According to LAK, La substituting for Hf in a Ti3AlC(001)/monoclinic HfO2(001)/Ti3AlC(001) stack (in m-HfO2, 8.3 Å from the outermost atomic plane of the electrode at interface 2, coordinated by 7 O, 7.5×10¹³ cm⁻²) (remark: one site in one model) has a charge state at the electrode's Fermi level of -1 e, a number of Bader electrons that the electrode gains from the defect of -0.21 and a Bader charge of the La atom of 2.17 e.
At the RPBE//rev-vdW-DF2 level, the CH2CHCHCH2 + O → CH2CHCHCH + OH reaction with all species adsorbed on Ru(10-15) (remark: not checked against measurements) shows a reaction energy (each species adsorbed separately) of 1.01 eV.
According to LAK on r2SCAN geometries, a Ga atom (bonded to 5 O; 3.70 Å from the defect) at interstitial H (charge -1; as H on metal; nearest metals In at 1.8 Å, In at 2.2 Å, Zn at 2.4 Å, In at 2.5 Å and In at 3.1 Å) in amorphous oxide with a metal composition of In:Ga:Zn = 4:2:3 (remark: such values missed their lab check; a learned potential made the glass; usually not the lowest form at this charge) has a quadrupole coupling C_Q of ⁷¹Ga of -20.8 MHz.
At the r2SCAN level, an O atom (bonded to 1 In, 1 Ga and 2 Zn at 1.84 to 2.17 Å) in amorphous oxide with a metal composition of In:Ga:Zn = 1:4:1 (quenched sample no. 1, free of defects) (remark: such values missed their lab check; a learned potential made the glass) shows a quadrupole coupling C_Q of ¹⁷O of -3.23 MHz and a field-gradient asymmetry η of 0.57.
At the r2SCAN+rVV10 level, the reaction Si-O + HF → Si-F + H-O of one molecule with one Si-O bond in amorphous Si42C10O64 cell representing H-free SiOC with 9 at.% C (for one representative 1.6 Å Si–O bond, attacked Si coordinated by 3 O and 1 C, leaving O by 2 Si, Si–O–Si angle 131°) (remark: this method missed its lab check on reaction energies; the glass is a bond-switching model; the attacked bond doesn't fully break) shows a reaction energy (from the free gas and the empty glass, negative if favourable) of 0.52 eV.
At the r2SCAN level, a Zn atom (bonded to 4 O; 3.11 Å from the defect) at interstitial H (charge -1; as a hydroxyl; nearest metals Ga at 2.5 Å, In at 2.7 Å, Ga at 2.8 Å, In at 3.0 Å and Zn at 3.1 Å) in amorphous oxide with a metal composition of In:Ga:Zn = 1:1:2 (remark: not checked against measurements; a learned potential made the glass; the structure isn't a minimum in HSE06; metals trap two of the electrons, and in HSE06 such forms are almost never as stable as charge +1; includes a lasting rearrangement of the glass; without the cell's charged background, about 0.2 eV higher per unit of positive charge; with the core hole its sign may differ) shows an initial-state Zn 1s binding-energy shift (relative to its element's mean in the defect-free film) of -0.30 eV and an initial-state Zn 1s binding-energy shift (relative to the same atom without the defect) of -0.32 eV.
At the r2SCAN+rVV10 level, w-AlN:Yb with Yb at 8.33% of cation sites (no applied stress, one SQS realization with cell contents Al44Yb4N48, uniformly poled (one domain)) (remark: this method missed its lab check) shows a piezoelectric constant d33 of 7.3 pm/V, a piezoelectric constant d31 of -3.0 pm/V, a piezoelectric constant d15 of -2.8 pm/V and a piezoelectric constant d33,f of a clamped film (along c) of 5.22 pm/V.
According to HSE06-D3(BJ)//r2SCAN+rVV10, the reaction O-SiH(NMe2)2* → O-SiH2(NMe2)* + MeN=CH2 (β-hydride elimination; following O-H* + SiH(NMe2)3 → O-SiH(NMe2)2* + HNMe2; the grafted Si is bonded to one O of the surface) on amorphous SiO2 with 4.1 OH groups per square nanometer (in-plane supercell area 1.45 nm²) (remark: not checked against measurements; one patch of a glass that a learned potential made) has an activation barrier of 3.12 eV and a reverse barrier (from the adsorbed products) of 1.54 eV.
At the r2SCAN+rVV10 level, O3 adsorbed at the a-Si3N4 surface with 4.3 nm⁻² NH2 and 4.3 nm⁻² NH (molecularly adsorbed at 0.86 per nm²) (remark: not checked against measurements; one small patch, and a learned potential made the glass; the surface is metastable, as it has a lower form; at best metastable, as a reacted form is lower in r2SCAN+rVV10) shows an adsorption energy (negative if bound) of -1.44 eV.
At the optB88-vdW//r2SCAN+rVV10 level, the reaction [C4H10O3P]H* + MoOCl4 → [C4H10O3P]MoOCl3* + HCl at a full inhibitor layer of butylphosphonic acid (bound by BuPO3H2 → PC4H10O3* + ½ H2; 5.4 per nm²) on bare W(110) slab (in-plane cell area 1.48 nm²) (remark: not checked against measurements; from a constrained structure, not a true saddle; its electronic state is in doubt; the adsorbed precursor is ionized, so this holds only at about one per cell) shows an activation barrier (from the adsorbed state) of 3.35 eV.
According to LAK on r2SCAN geometries, a Ga atom (bonded to 5 O; 2.88 Å from the defect) at interstitial H (charge -1; as a hydroxyl; nearest metals Ga at 2.3 Å, In at 2.7 Å, Ga at 2.9 Å, In at 2.9 Å and Ga at 2.9 Å) in amorphous oxide with a metal composition of In:Ga:Zn = 2:2:1 (remark: such values missed their lab check; a learned potential made the glass; metals trap two of the electrons, and in HSE06 such forms are almost never as stable as charge +1) has a quadrupole coupling C_Q of ⁷¹Ga of -19.8 MHz.
At the r2SCAN+rVV10 level, AlMe2Cl adsorbed on TiN(111), with a full layer of O in the places of the next N (molecularly adsorbed at 1.08 per nm²) (remark: partly dissociated, with a bond stretched by over 18%; an idealized termination; a bond of the surface opens) shows a deformation energy of the surface of 1.96 eV, a deformation energy of the adsorbate of 1.92 eV, an interaction energy of the deformed adsorbate and surface of -5.40 eV and a nonlocal dispersion term of the adsorption energy of -0.33 eV.
At the r2SCAN level, a Si dangling bond (backed by three O) near the interface of nitrided SiO2 on Si0.75Ge0.25(110) strained to Si (6.1 Å into the amorphous SiO2 from interface 1) (remark: one site in one model; one charge is only metastable; a lower electronic state wasn't relaxed; the same calculation in HSE06 missed its lab check) shows a transition level above valence band of Si0.75Ge0.25 (0/-1) of 1.38 eV.
According to rev-vdW-DF2, CH3NC(CH3)O* on Ir(111) has a shortest bond from adsorbate N to surface Ir of 2.07 Å, a shortest bond from adsorbate O to surface Ir of 2.06 Å, a longest C-N bond length within the adsorbate of 1.46 Å, a C-C bond length within the adsorbate of 1.51 Å and a C-O bond length within the adsorbate of 1.29 Å.
According to HSE06 on r2SCAN geometries, an H atom (neighbours Zn at 1.80 Å (which has 3 O), In at 1.95 Å (5 O), Zn at 2.07 Å (3 O); nearest O at 2.66 and 2.77 Å; H at 2.17 Å) at an O vacancy holding two H (charge +1; as two H on metals; the missing O was bonded to 1 In and 3 Zn; nearest metals Zn at 1.8 Å, In at 2.0 Å, Zn at 2.1 Å, Zn at 3.0 Å and Zn at 3.1 Å) in reduced-density amorphous InGaZnO4 (ρ = 4.75 g cm⁻³) (remark: a learned potential made the glass; the structure isn't a minimum in HSE06; this form is never the stable one in HSE06) has an isotropic ¹H hyperfine coupling of 155 MHz, a principal ¹H hyperfine value (smallest in size) of 150 MHz, a principal ¹H hyperfine value (middle in size) of 152 MHz and a principal ¹H hyperfine value (largest in size) of 162 MHz.
At the ωB97M(2)//PBE0-D3(BJ) level, the gas-phase reaction Si(OH)2 → Si(OH) + OH (remark: not checked against measurements) shows a bond dissociation enthalpy at 298 K of 529.7 kJ/mol.
At the HISS level, the Be_C defect in cubic diamond (C) (total magnetic moment 3 μB for q = +1 and 2 μB for q = 0) (remark: the spin is unsure) shows a mass-weighted displacement ΔQ between the charge states (+1/0) of 0.46 amu^½ Å and a largest displacement of an atom between the charge states (+1/0) of 0.09 Å.
At the r2SCAN+rVV10 level, polar Pca2₁ HfO2 containing Mn on 9.38% of cation sites together with compensating O-site vacancies on 4.69% of O sites (no applied stress, one quasirandom Hf29Mn3O61 supercell, lowest-energy route found for polarity inversion of 32 f.u., path unconstrained) (remark: the polar phase is strongly distorted) shows a volume per cation site (at the transition state) of 33.32 Å³ and a calculated band gap (at the transition state) of 1.99 eV.
At the r2SCAN+rVV10 level, the reaction Ru(dmbd)(CO)2* + H2 → RuH(CO)2(dmbd·H)* (and then RuC8H12O2 leaves to the gas) on OH-terminated amorphous TiO2 (4.1 groups/nm²) bearing Ru(dmbd)(CO)2* formed from Ru(dmbd)(CO)3 by CO elimination (in-plane cell area 1.46 nm²) (remark: not checked against measurements; one patch of a glass that a learned potential made) shows a reaction energy (from the separated reactants to the adsorbed products) of -0.48 eV, a reaction energy (from the separated reactants to the separated products) of 0.40 eV and a desorption energy of the gaseous product of 0.88 eV.
According to LAK on r2SCAN geometries, a Zn atom (neighbours O at 1.96, 1.96, 2.02 and 2.06 Å; nearest metal Zn at 2.79 Å; 4.03 Å from the defect) at an O vacancy (charge +1; the missing O was bonded to 2 Ga and 1 Zn; nearest metals Zn at 1.8 Å, Ga at 1.9 Å, Ga at 2.3 Å, Zn at 2.8 Å and Ga at 3.4 Å) in Ga-Zn-O in the amorphous phase (Ga:Zn at. ratio 1:2) (remark: a learned potential made the glass; it may ionize in a larger cell; this form is never the stable one in HSE06) has a net s spin on the atom (in its PAW sphere) of 0.004 electrons, a net p spin on the atom (in its PAW sphere) of 0.002 electrons and a net d spin on the atom (in its PAW sphere) of 0.003 electrons.
At the CCSD(T)//ωB97X-D3(BJ) level, the gas-phase ligand exchange SnCl2 + Si2H6 → SnHCl + SiH3SiH2Cl (remark: not checked against measurements) shows a reaction enthalpy at 298 K of 65.0 kJ/mol.
At the dielectric-dependent r2SCAN hybrid on r2SCAN geometries level, Te on As's site at the Ga core of the 90° Shockley partial in GaAs in F-43m (Burgers vector 1/6⟨112⟩, line along ⟨110⟩, glide plane (111), core structure: glide set, with the double-period reconstruction, one defect per 16.0 Å of line) (remark: the same calculation in r2SCAN missed its lab check in Si; includes the potential of a charged line, which depends on the cell) shows a binding energy to the dislocation (positive if they attract, charge +1) of 0.59 eV.
According to PBE0-D3(BJ)//ωB97X-D3(BJ), gaseous NiBr (name: nickel monobromide) (remark: not checked against measurements; the double hybrid and the other functionals disagree) has a vertical electron affinity of 1.39 eV.
At the r2SCAN level, polar orthorhombic (Pca21) ZrO2 with 12.5% Ge on the cation sites, the dopants clustered on neighbouring sites (σ = 0, Zr28Ge4O64 simulation cell, monodomain, direction 1 = longest axis, direction 3 = +P defined from the fluorite structure) (remark: not checked against measurements) shows a piezoelectric constant d33,f of a clamped film (along c) of -5.07 pm/V.
At the PBEsol on r2SCAN+rVV10 geometries level, a freestanding MgO thin film with (210) surfaces and 16 cation layers derived from the Fm-3m rocksalt structure (2 by 1 cell, each surface having taken up 2 H2O for every 39 Å²) (remark: the same calculation in r2SCAN+rVV10 missed its lab check) shows a surface energy (mean of both faces, relative to the crystal and free H2O at 0 K) of 0.26 J/m² and an energy change from the bare film (per H2O taken up, negative if favorable) of -1.825 eV.
According to r2SCAN+rVV10, HF adsorbed on bare zinc-blende ZnS(110) (molecularly adsorbed at 0.82 per nm²) has a shortest bond from adsorbate F to surface Zn of 2.24 Å, a shortest hydrogen bond (F-H···S, from the adsorbate's H to the acceptor) of 2.12 Å and a largest change in F-H bond length on adsorption of 0.038 Å.
According to r2SCAN+rVV10, the reaction O-H* + HfCp2Me2 → O-Hf(C5H5)2Me* + CH4 (HfCp2Me2 = bis(cyclopentadienyl)dimethylhafnium) at a full inhibitor layer of acetic acid (bound by AcOH + OH* → C2H3O2* + H2O; 6.7 per nm²), less one molecule per cell, on amorphous HfO2 surface bearing 6.7 OH groups per nm² (in-plane cell area 1.19 nm²) (remark: a surface atom is drawn up, over an unknown barrier; an unconfirmed saddle; one patch of a glass that a learned potential made) has a reacting H-C distance at the transition state of 1.45 Å, a reacting Hf-O distance at the transition state of 2.19 Å, a reacting O-H distance at the transition state of 1.18 Å and a reacting Hf-C distance at the transition state of 2.59 Å.
At the DD-RSH-CAM level, the Cr_Hf defect in orthorhombic HfZrO4 in Cmmm shows a distance from the Cr atom to its nearest neighbour, O (charge +2) of 1.96 Å, a displacement of the Cr atom from the lattice site (charge +2) of 0.10 Å, a distance from the Cr atom to its nearest neighbour, O (charge -1) of 2.04 Å, a displacement of the Cr atom from the lattice site (charge -1) of 0.00 Å, a distance from the Cr atom to its nearest neighbour, O (charge -2) of 2.13 Å and a displacement of the Cr atom from the lattice site (charge -2) of 0.00 Å.
According to r2SCAN on r2SCAN+rVV10 geometries, a Cl atom (bonded to 3 Mo of the surface) of reacted ClF3 (split into Cl (on Mo) and 3 × F (on Mo)) on Mo(110) (clean surface) (coverage = 0.89/nm2) (remark: other products may be lower) has a Bader charge of Cl (ground state) of -0.64 e, a Bader charge of Cl (with the core hole, counting its charge) of -0.12 e and an adsorbate's gain of Bader electrons with the core hole (which overstates the charge transfer) of 0.49.
At the PBEsol on r2SCAN+rVV10 geometries level, perovskite-structured SrTiO3 ((001) film at +2% biaxial strain, space group Ima2, pseudocubic axes a ≤ b) (remark: this method missed its lab check) shows an optical permittivity along a of 5.69, an optical permittivity along b of 5.69 and an optical permittivity along c of 6.10.
According to LAK on r2SCAN geometries, a Ga atom (bonded to 4 O at 1.82 to 1.85 Å) in amorphous In-Ga-Zn oxide (In:Ga:Zn = 3:1:1) (defect-free, quenched sample 4) (remark: such values missed their lab check; a learned potential made the glass) has a quadrupole coupling C_Q of ⁷¹Ga of 10.8 MHz.
According to HISS, a Ge dangling bond with three Ge back-bonds in the near-interface region of Ge(001) covered by SiO2 (0.7 Å into the Ge from interface 1, total charge +1, reaction: Ge-H + H on an anion → bare Ge + H2) (remark: one path at one site in one model; not checked against measurements) has an energy of the transition state relative to the neutral dangling bond alone, H2 in the gas and a hole at the valence edge of Ge of 0.62 eV and an energy of the final state relative to the neutral dangling bond alone, H2 in the gas and a hole at the valence edge of Ge of 0.23 eV.